- the reactant complex of the gas-phase abstraction Sc(Me-amd)3 + H → Sc(CH3NC(CH2)NCH3)(Me-amd)2 + H2, doublet; Me-amd: N,N'-dimethylacetamidinate: PW6B95-D3(BJ)//ωB97X-D3(BJ) (remark: not checked against measurements) enthalpy at 298 K relative to the separated reactants -3.6 kJ/mol
- S_Ti defect 3.8 Å beneath the Si/Ti-terminated (0001) surface of Ti<sub>5</sub>Si<sub>3</sub>: r²SCAN+rVV10 on rescaled rev-vdW-DF2 geometries (remark: the same calculation in rev-vdW-DF2 missed its lab check on pure metals; the slab may have a lower magnetic state) substitution energy (S taken from gaseous H2S minus H2, Ti returned to solid Ti) 2.75 eV
- SiBr<sub>3</sub>CH<sub>3</sub>* → SiBr<sub>3</sub>* + CH<sub>3</sub>* on the Si-terminated TiSi(210) surface (b < c < a): RPBE//rev-vdW-DF2 (remark: only an estimate, as no saddle converged; the reactant is unbound in this method, so this means little) activation barrier from the adsorbed reactant 1.16 eV
- α-cristobalite SiO2(101) with 4.9 single silanols per nm², band of the Si-O stretch of O bonded to Hf and Si (one mode per cell) at the reacting site after the step O-H* + Hf(MeCp)2Me(OMe) → O-Hf(MeCp)2Me* + MeOH, 1.6 nm² cell: GGA-PBEsol (remark: the product may have lower forms) mean length of the stretching bonds 1.610 Å
- amorphous In-Ga-O with In:Ga = 1:2, O atom (bonded to 1 In and 2 Ga; 3.20 Å from the defect) at an O vacancy (charge 0; the missing O was bonded to 2 In and 1 Ga; nearest metals In at 1.8 Å, Ga at 1.8 Å, In at 2.5 Å, Ga at 3.6 Å and Ga at 3.6 Å): HSE06 on r²SCAN geometries (remark: such values missed their lab check; a learned potential made the glass) quadrupole coupling C_Q of ¹⁷O -4.25 MHz
- bare anatase TiO2(101), O atom (in C9H21O3Ti; bonded to C and Ti, and to Ti of the surface; one of 2 alike) of the adsorbed product of the step Ti(OiPr)4 → Ti(OiPr)3* + OiPr*, coverage 0.86 per nm²: r²SCAN ΔSCF on r²SCAN+rVV10 geometries (remark: its lab check passed, but had no case like this; the product may have lower forms) core-level O 1s binding energy (from the vacuum level of the adsorbate-free surface, calibrated to one measured line) 537.01 eV, core-level O 1s binding-energy shift (relative to the substrate's own line) 1.43 eV, initial-state part of the O 1s shift (relative to the substrate's own line) 0.68 eV, final-state (screening) part of the O 1s shift (relative to the substrate's own line) 0.75 eV
- OH-terminated amorphous InGaZnO<sub>4</sub> (6.9 OH nm⁻²), band of the O-H stretch of hydrogen-bonded OH bonded to Ga and In (the lower in wavenumber of 2 such; one mode per cell) at the reacting site before the step O-H* + O-SiH2(NEt2)* → (O)2SiH2* + HNEt2 (earlier: SiH2(NEt2)2 binds at O-H and loses NEt2 as HNEt2), A<sub>cell</sub> = 1.2 nm²: r²SCAN+rVV10 (remark: such values missed their lab check in r2SCAN+rVV10; one small patch, and a learned potential made the glass) harmonic wavenumber 3249 cm-1, harmonic wavenumber with D in place of H 2371 cm-1
- amorphous indium gallium zinc oxide with an atomic ratio of In:Ga:Zn = 3:1:1, In atom (bonded to 4 O and 1 H; to 4 O without the defect; 1.76 Å from the defect) at interstitial H (charge -1; as H on metal; nearest metals Zn at 1.7 Å, In at 1.8 Å, Zn at 2.8 Å, Ga at 3.1 Å and In at 3.2 Å): HSE06 on r²SCAN geometries (remark: such values missed their lab check, which had only other elements; a learned potential made the glass; usually not the lowest form at this charge) quadrupole coupling C_Q of ¹¹⁵In -395 MHz
- interstitial H near the interface of amorphous ZrO2 on amorphous Al2O3, 1.4 Å into the amorphous Al2O3 from interface 2, bonded to 1 O at charge +1, bonded to 1 Zr at charge -1: TASK (remark: one site in one model; includes a wider rearrangement of the stack; its depth differs with its charge; the same calculation in HSE06 missed its lab check) transition level above valence band of amorphous ZrO2 (+1/-1) 3.42 eV
- B at the coincidence interface of Cu(111) with Ti-terminated TiN(111), substituting on the most open Cu site, one solute atom per 0.66 nm², matched at 4:3 surface cells, rotated by 30°, TiN strained by -2.4% and -2.4%: r²SCAN (remark: not checked against measurements; an idealized interface, with no sites tried inside the TiN) segregation energy from an interstitial site in bulk Cu (negative if bound) -0.76 eV
- an O vacancy near the interface of SiO2 on the polar faces of 4H-SiC, 2.6 Å into the amorphous SiO2 from interface 2, the C face, (000-1), of 4H-SiC against SiO2, total charge 0, reaction: Si-Si + H2 → Si-H + H-Si: HISS (remark: one path at one site in one model; not checked against measurements) forward barrier 2.10 eV, reverse barrier 3.89 eV, reaction energy (final less initial state) -1.80 eV
- zinc-blende GaP in F-43m, #216, H in an interstitial position next to a substitutional N impurity at the P site (H<sub>i</sub>–N<sub>P</sub>), charge 0, spin 1/2, about C3v symmetry, nucleus: Ga with 4 P at 2.35 to 2.36 Å, 3.7 Å from the atom with the most spin, mean of 3 alike: PBEsol on HSE06 geometries (remark: the isotropic part lacks core polarization) isotropic ⁶⁹Ga hyperfine coupling a 115 MHz, axial ⁶⁹Ga hyperfine coupling b (A∥ = a + 2b) 4.59 MHz
- Si(100)(2×1) with 0.5 ML OH and 0.5 ML H paired on each dimer, with OH confined to one side of the row, Si atom (in a molecule with no bond to the surface; bonded to O and 3 C) of intact adsorbed SiMe3(OEt), surface coverage 0.85 nm⁻²: HSE06 ΔSCF on r²SCAN+rVV10 geometries (remark: its lab check passed, but had no case like this; the surface is metastable, as it has a lower form) core-level Si 2p3/2 binding energy (from the vacuum level of the adsorbate-free surface, calibrated to one measured line) 106.27 eV, core-level Si 2p3/2 binding-energy shift (relative to the substrate's own line) 2.59 eV
- Si3N4, recoiling Si atom, β-Si3N4 structure, bonded to 4 N, 182-atom cell at 0 K, kicked about 3° off [0001], 31° from pointing at a bonded neighbour, on a line that passes 0.1 Å from the Si atom 2.9 Å ahead: r²SCAN molecular dynamics greatest kinetic energy of any other atom (after a recoil of 11.9 eV) 2.9 eV, greatest kinetic energy of any other atom (after a recoil of 17.2 eV) 4.2 eV, greatest kinetic energy of any other atom (after a recoil of 20.6 eV) 4.9 eV, greatest kinetic energy of any other atom (after a recoil of 24.8 eV) 5.9 eV, greatest kinetic energy of any other atom (after a recoil of 29.7 eV) 6.9 eV, greatest kinetic energy of any other atom (after a recoil of 35.7 eV) 8.2 eV
- bilayer of WSiGeN4 (N-Ge-N-W-N-Si-N from the bottom) on MoSi2N4 with its upper layer shifted 5/6 of the cell's long diagonal from AbBcBbA AcCbCcA stacking, sites lettered from the bottom, anions in capitals, strained to a common lattice, AbBcBbA BaAcAaB is at 1/3: r²SCAN+rVV10 (remark: not checked against measurements) energy relative to AbBcBbA BaAcAaB stacking 62.84 meV per unit cell, interlayer spacing between the facing atomic planes 3.213 Å, electrostatic potential step (vacuum above minus below) 545.8 mV
- ZB GaAs, diffusion of interstitial vanadium, path: the lowest for long-range travel, charge +2: GGA-PBEsol (remark: the same calculation in r2SCAN missed its lab check) lowest principal value of the saddle's elastic dipole less the ground state's orientation average (positive if it expands the crystal) 4.2 eV, middle principal value of the saddle's elastic dipole less the ground state's orientation average (positive if it expands the crystal) 4.2 eV, highest principal value of the saddle's elastic dipole less the ground state's orientation average (positive if it expands the crystal) 6.0 eV